Computed values

Q: What does LDA + Kubo-Greenwood on PBEsol geometries give for gallium atoms randomly occupying ruthenium lattice sites in elemental ruthenium (P63/mmc) (concentration of 3.1 per 100 host sites, no thermal vibrations, isotropic average)?
A: The residual electrical resistivity is 20.2 uOhm cm and the ρ_res/c (c = defect concentration) is 6.5 μΩ cm per % of sites.

Task: estimate the PBEsol + Kubo-Greenwood result for amorphous W30Si45C25 (a-W30Si45C25) (melt-and-quench structure, atoms held fixed) (remark: the same calculation in r2SCAN missed its lab check on glasses; glasses richer in Si come out far too low; some light atoms bonded to each other; a learned potential made the glass).
Answer: ρ_0 275 uOhm cm

Task: estimate the r2SCAN + Kubo-Greenwood on PBEsol geometries result for palladium atoms randomly occupying molybdenum lattice sites in molybdenum (Im-3m) (concentration of 12.0 per 100 host sites, no thermal vibrations, isotropic average).
Answer: residual electrical resistivity 56.7 uOhm cm and ρ_res/c (c = defect concentration) 4.7 μΩ cm per % of sites

Q: What does PBEsol + Kubo-Greenwood give for amorphous Ru54Si36O10 (melt-quenched, atoms at rest) (remark: the same calculation in r2SCAN missed its lab check on glasses; its elements have begun to separate, so it may depend on the cell's size; a learned potential made the glass)?
A: The ρ_0 is 241 uOhm cm.

Q: What does r2SCAN + Kubo-Greenwood on PBEsol geometries give for site-exchange disorder in gold dialuminide (Fm-3m) (degree of long-range order η = 0.00, 1 for perfect order, 0 for a random alloy, no lattice vibrations, isotropic average) (remark: not checked against measurements; the lattice partly rebuilt itself on relaxing; a cell changed shape, which a film might not allow; not fully relaxed)?
A: The residual electrical resistivity is 84.5 uOhm cm.

Q: What does r2SCAN + Kubo-Greenwood on PBEsol geometries give for randomly placed Ti atoms on Al sites in CuAl2 (I4/mcm) (2.9 per 100 lattice sites, or 4% of the Al sites, atoms at rest, averaged over directions)?
A: The residual electrical resistivity is 31.4 uOhm cm and the ρ_res/c (c = defect concentration) is 11 μΩ cm per % of sites.

Task: estimate the LDA + Kubo-Greenwood on PBEsol geometries result for randomly placed Ar atoms on Ru sites in RuAl (Pm-3m) (2.8 per 100 lattice sites, or 6% of the Ru sites, atoms at rest, averaged over directions).
Answer: residual electrical resistivity 43.8 uOhm cm and ρ_res/c (c = defect concentration) 15 μΩ cm per % of sites

Q: What does PBEsol + Kubo-Greenwood give for nickel atoms randomly occupying aluminum lattice sites in trinickel aluminide (Pm-3m) (defect concentration 2.9 per 100 sites overall, 12% on the Al sublattice, FM starting configuration, frozen lattice, orientationally averaged, 1/ρ = 1/ρ_↑ + 1/ρ_↓) (remark: the extrapolation to zero broadening is over 20% unsure; spin mixing could raise it; spin-orbit coupling, which is left out, would probably raise it; functionals differ widely on it; any ferromagnetism of this host is weak, and may not be real)?
A: The residual electrical resistivity is 36.6 uOhm cm and the ρ_res/c (c = defect concentration) is 13 μΩ cm per % of sites.

Q: What does PBEsol + Kubo-Greenwood give for sulfur atoms randomly occupying silicon lattice sites in nickel monosilicide (Pnma) (3.1 defects per 100 lattice sites, i.e. 6% of the Si sublattice, static lattice, directionally averaged)?
A: The residual electrical resistivity is 37.0 uOhm cm and the ρ_res/c (c = defect concentration) is 12 μΩ cm per % of sites.

Task: estimate the r2SCAN + Kubo-Greenwood on PBEsol geometries result for ruthenium atoms randomly occupying copper lattice sites in copper (Fm-3m) (concentration of 5.8 per 100 host sites, no thermal vibrations, isotropic average).
Answer: residual electrical resistivity 57.0 uOhm cm and ρ_res/c (c = defect concentration) 9.9 μΩ cm per % of sites

Q: What does LDA + Kubo-Greenwood on PBEsol geometries give for aluminum atoms randomly occupying cobalt lattice sites in cobalt monoaluminide (Pm-3m) (defect concentration 11.8 per 100 sites overall, 24% on the Co sublattice, FM starting configuration, frozen lattice, orientationally averaged, 1/ρ = 1/ρ_↑ + 1/ρ_↓) (remark: spin mixing could raise it; functionals differ widely on it)?
A: The residual electrical resistivity is 94.7 uOhm cm and the ρ_res/c (c = defect concentration) is 8.0 μΩ cm per % of sites.

Q: What does r2SCAN + Kubo-Greenwood on PBEsol geometries give for chlorine atoms randomly occupying nickel lattice sites in Ni2Al3 (P-3m1) (6.0 defects per 100 lattice sites, i.e. 15% of the Ni sublattice, static lattice, directionally averaged) (remark: the lattice partly rebuilt itself on relaxing)?
A: The residual electrical resistivity is 168 uOhm cm and the ρ_res/c (c = defect concentration) is 28 μΩ cm per % of sites.